According to PBE, AlNO4 [P3121] (remark: doubtful: it includes the strain energy of another functional's geometry) has a heat of formation of -0.92 eV/atom.
According to PBE, Cr3Si-type Ta3Si has a N(E) within ~0.2 eV of E_F of 1.080 states/eV per atom.
At the r²SCAN+rVV10 level, aluminum niobium carbide (Al3NbC4) [Cmmm] (remark: doubtful: it includes the strain energy of another functional's geometry) shows a heat of formation of 0.12 eV/atom.
According to PBEsol, GeO2 [P42/mnm] (fixed TiO2 cell) has a lowest zone-center optical phonon frequency (negative if imaginary) of 178.3 cm^-1.